Computed values

We ran r2SCAN+rVV10 on AsH3 adsorbed on the clean Pt(111) surface (adsorbed without dissociation, 0.94/nm²) (remark: this method missed its lab check; at best metastable, as a reacted form is lower in r2SCAN+rVV10) and found that its adsorption energy (negative if bound) is -1.59 eV.

When the (110) facet of CoSi2, Co/Si-terminated, with adsorbed SiCl (1.21 nm² surface supercell) is calculated with RPBE//rev-vdW-DF2 (remark: not checked against measurements; lies above a mixture of thinner and denser layers in rev-vdW-DF2), the mean formation energy per adsorbate (3.3 per nm², against SiH4(g), HCl(g) and H2(g)) is -1.19 eV, the mean formation energy per adsorbate (4.9 per nm², against SiH4(g), HCl(g) and H2(g)) is -1.13 eV and the mean formation energy per adsorbate (8.2 per nm², against SiH4(g), HCl(g) and H2(g)) is -0.98 eV.

We ran r2SCAN meta-GGA on Ni at the coincidence interface of Mo(110) with β-Si3N4(0001) (one solute atom per 1.05 nm², matched at 15:2 surface cells, rotated by 19.5°, Si3N4 strained by 3.6% and 1.5%) (remark: not checked against measurements; an idealized interface, with no sites tried inside the Si3N4) and found that its segregation energy from a substitutional site in bulk Mo (negative if bound) (most stable site) is -1.70 eV.

When an ordered monolayer of the phosphonic acid C11H25O4P (R-PO(OH)2 → RPO3H* + H*, R = 11-hydroxyundecyl, H* on a surface anion) on unfunctionalized Cu2O(111) (coverage 4.84 molecules nm⁻², 3 per surface cell) is calculated with rev-vdW-DF2 (remark: this kind of calculation missed its lab check; a non-stoichiometric surface may be more stable; not every molecule is bonded to the surface; protons moved, so the layer isn't quite the equation's product; includes a rearrangement of the surface), the monolayer thickness (from the uncoated surface's top atom to the molecules', not counting H) is 16.2 Å.

When As in place of one Co atom 4.1 Å below the Al/Co-terminated CoAl(110) surface is calculated with BEEF-vdW on rescaled rev-vdW-DF2 geometries (remark: the same calculation in rev-vdW-DF2 missed its lab check on pure metals), the substitution energy (As taken from gaseous AsH3 minus 3/2 H2, Co returned to ferromagnetic solid Co) is 2.36 eV.

When the reaction cyclo[CH(SiCl)CHCHCHCH]* → (Cp)* + SiCl* on Ni/Si-terminated NiSi(010) (axes b < a < c) is calculated with RPBE//rev-vdW-DF2, the activation barrier from the adsorbed reactant is 0.58 eV.

We ran transition-state theory with Eckart tunneling on PBE0-D3(BJ)//ωB97X-D3(BJ) on the bimolecular gas-phase addition step NH3 + MoO2Br2 → MoO(NH2)(OH)Br2 (remark: not checked against measurements; may be far slower at low pressure) and found that its log10 of the rate constant in cm³ molecule⁻¹ s⁻¹ (100 °C, high-pressure limit) is -25.9, its log10 of the rate constant in cm³ molecule⁻¹ s⁻¹ (200 °C, high-pressure limit) is -23.3, its log10 of the rate constant in cm³ molecule⁻¹ s⁻¹ (300 °C, high-pressure limit) is -21.6 and its log10 of the rate constant in cm³ molecule⁻¹ s⁻¹ (400 °C, high-pressure limit) is -20.4.

When the gas-phase reaction AuCl(N2) → AuCl + N2 is calculated with ωB97M-V//PBE0-D3(BJ) (remark: this method missed its lab check), the bond dissociation enthalpy at 298 K is 95.8 kJ/mol, the Gibbs energy of reaction at 298 K and 1 bar is 54 kJ/mol, the Gibbs energy of reaction at 500 K and 1 bar is 24 kJ/mol and the Gibbs energy of reaction at 700 K and 1 bar is -5 kJ/mol.

We ran DFT (PBEsol) on rutile-phase TiO2 containing 1 Al in place of Ti and 1 F in place of O per 8 formula units (most stable candidate in the search, -2% biaxially strained (001) layer with Cm symmetry, rutile prototype axes with b ≥ a, monodomain at 0 K with no strain relaxation) (remark: the same calculation in r2SCAN+rVV10 missed its lab check; r2SCAN+rVV10 missed a lab check of how strain shifts anatase's soft mode; undoped rutile TiO2 comes out much too soft) and found that its polarization induced by 1 MV/cm (normal to the film, in the softer sense) is 11.28 μC/cm² and its energy density stored at 1 MV/cm (normal to the film, in the softer sense) is 5.50 J/cm³.

When Al on Ni's site in amorphous Ni55W45 (mean over sites) is calculated with r2SCAN meta-GGA (remark: not checked against measurements; a learned potential made the glass; only 2 sites gave a value; sites were chosen for an easy hop of the host's atom), the binding energy to a neighbouring Ni vacancy (positive if they attract) is -0.11 eV.

We ran r2SCAN meta-GGA on the RhSi grain boundary (MnP structure type, asymmetric, 67°, planes (1 -2 0)/(-1 -4 2)) and found that its excess volume per area is 0.22 Å, its shortest Si-Si distance is 2.31 Å, its shortest Si-Rh distance is 2.29 Å and its shortest Rh-Rh distance is 2.78 Å.

We ran transition-state theory on optB88-vdW//r2SCAN+rVV10 on the reaction O-[C3H9Si]* + MoCl5 → O-MoCl4* + [C3H9Si]Cl at a full inhibitor layer of (dimethylamino)trimethylsilane (bound by SiMe3(NMe2) + H* → SiC3H9* + C2H7N; 2.5 per nm²) on non-crystalline RuO2 skin on Ru(0001) carrying 3.8 OH groups per nm² (native oxide of ruthenium, modelled) (lateral cell area 1.57 nm², under 10 Pa of gas) (remark: not checked against measurements; from a constrained structure, not a true saddle; its electronic state is in doubt; one patch of a glass that a learned potential made; other bonds change too; with estimated vibrations) and found that its log10 of the net rate per site in s⁻¹, ignoring competing reactions (250 °C) is -15.1, its log10 of the net rate per site in s⁻¹, ignoring competing reactions (400 °C) is -12.2 and its log10 of the net rate per site in s⁻¹, ignoring competing reactions (550 °C) is -10.3.

When H bound to a monovacancy in Mo in Im-3m, #229 (nearest neighbors of H: 5 Mo) is calculated with r2SCAN meta-GGA, the vibrational energy ħω of H in the fixed host (lowest of three modes) is 37 meV, the vibrational energy ħω of H in the fixed host (middle of three modes) is 37 meV and the vibrational energy ħω of H in the fixed host (highest of three modes) is 170 meV.

We ran ωB97M-V without VV10//ωB97X-D3(BJ) on gaseous SnCl4(NHMe2) (name: tetrachloro(dimethylamine)tin) and found that its dipole moment is 6.65 D.

We ran r2SCAN+rVV10 on one H2O molecule in amorphous SiO2 of ordinary density, built by bond switching (at one cell's bottleneck, in a ring of 8 Si and 8 O atoms, centred 2.4 Å from the nearest atom of the undisturbed glass, closest contact H to O 1.85 Å, at the transition state) (remark: the glass is a bond-switching model) and found that its Bader charge of the molecule is -0.02 e, its longest bond length in the molecule is 0.969 Å, its largest displacement of an atom of the glass is 0.28 Å and its strain energy of the glass is 0.22 eV.

We ran HSE06 + transition-state theory with r2SCAN prefactors on amorphous InGaZnO4 with an O vacancy (structure 1, 168 atoms per cell) (remark: a learned potential made the glass; not checked against measurements; the highest saddle's energy is only estimated) and found that its activation energy of the defect's diffusivity (charge +2, 100 to 400 °C) is 1.60 eV and its log10 of the diffusivity's Arrhenius prefactor in cm²/s (charge +2, 100 to 400 °C) is -1.2.

When NaAg2 in Fd-3m (r2SCAN structure) is calculated with LAK, the ballistic conductance per area (across the (001) plane) is 0.574 ×10¹⁵ S/m², the ballistic conductance per area (across the (110) plane) is 0.563 ×10¹⁵ S/m² and the ballistic conductance per area (across the (111) plane) is 0.549 ×10¹⁵ S/m².

We ran r2SCAN ΔSCF on an O atom (bonded to 2 Ti at 1.93 to 2.14 Å and 2 Hf at 2.13 to 2.46 Å; 4.6 Å from the defect's centre; 1.9 Å into the monoclinic HfO2(010) from the electrode's outer plane) at an O vacancy (2.1 Å into the monoclinic HfO2(010) from the electrode's outer plane) in a stack of monoclinic HfO2(010) between TiN(001) electrodes with 7.5 more O per nm² (remark: atoms' shifts narrowly missed their lab check; one small model of the interface; includes a wider rearrangement of the stack; the oxide's binding energies are probably too high) and found that its core-level O 1s binding energy (from the Fermi level, calibrated to one measured line) is 530.33 eV.

When the formation of the neutral complex [Ba(C3H2O4)(H2O)6] from [Ba(H2O)9]²⁺ and C3H2O4²⁻ with release of 3 H2O in aqueous solution (ligand, in any protonation state: malonate) is calculated with r2SCAN-D4/SMD//B3LYP-D4 with 12 explicit outer waters (remark: the same calculation in ωB97M-V/SMD missed its lab check; the method's mean absolute error on like measurements is 1.9 log units), the log10 of the binding constant at 25 °C is 1.5.

We ran LAK ΔSCF on r2SCAN geometries on amorphous In-Ga-Zn-O (In:Ga:Zn = 2:1:1) (no defects, quench #7) (remark: such values missed their lab check; a learned potential made the glass) and found that its change in the mean binding-energy difference O 1s less In 3d (relative to crystalline In2O3) is 0.00 eV, its change in the mean binding-energy difference O 1s less Ga 2p (relative to crystalline β-Ga2O3) is -0.36 eV and its change in the mean binding-energy difference O 1s less Zn 2p (relative to crystalline ZnO) is -0.36 eV.

We ran rev-vdW-DF2 on the elementary step *CH3CH2OH + *N(CH3)2 → *HN(CH3)2 + *CH3CH2O on the W(110) surface and found that its O-H distance in the transition state (breaking bond) is 0.98 Å, its H-N distance in the transition state (forming bond) is 2.44 Å, its magnitude of the transition state's imaginary frequency (rigid slab) is 115 cm-1, its net Bader charge on the adsorbate in the transition state is -0.52 e and its zero-point correction to the forward barrier is -0.01 eV.

We ran ωB97M-V//r2SCAN+rVV10 on the reaction N-H* + SiMe3Cl → N-SiMe3* + HCl (first ligand exchange) on beta-Si3N4 (0001) surface, 6.0 NH2/nm² + 6.0 NH/nm² (surface cell area 1.50 nm²) (remark: not checked against measurements) and found that its adsorption energy before reaction (negative if bound) is -0.47 eV, its reaction energy (from the separated reactants to the separated products) is 0.27 eV, its reaction energy (from the separated reactants to the adsorbed products, before desorption) is 0.15 eV and its desorption energy of the gaseous product is 0.12 eV.

When Li at the Si position (Li(Si)) in zinc-blende SiC is calculated with DD-RSH-CAM (remark: a charge may not be stable), the lowest stable charge is -3 e.

When a single Al vacancy at the mixed Al/Rh-terminated RhAl(211) surface (CsCl type) (ideal truncation of the bulk crystal) is calculated with r2SCAN + transition-state theory with r2SCAN vibrations (remark: this method missed its lab check on pure metals' adatoms; this ideal face wouldn't be stable in equilibrium), the log10 of the defect's own diffusion coefficient in cm²/s at 300 °C (across [01-1]) is -25.9, the log10 of the surface mass-transport diffusivity δD in cm³/s at 100 °C (across [01-1], stoichiometric crystal) is -63.6, the log10 of the surface mass-transport diffusivity δD in cm³/s at 300 °C (across [01-1], stoichiometric crystal) is -44.1 and the log10 of the surface mass-transport diffusivity δD in cm³/s at 400 °C (across [01-1], stoichiometric crystal) is -38.7.